SevenNet-l3i5 (machine-learned potential) gives GeSi7 (R-3m) (+0.8% biaxial strain in the (0001) plane) an average volume per atom of 24 Å^3/atom.